Q: What does r2SCAN+rVV10 give for Mo₂Mn₃Si [R3̄m] (on the lattice of Nb2Mn3Si)?
A: The density of states within about 0.2 eV of the Fermi level is 0.852 states/eV per atom, the spin polarisation near the Fermi level is 24.86 % and the largest spin moment on one atom is 2.170 μB.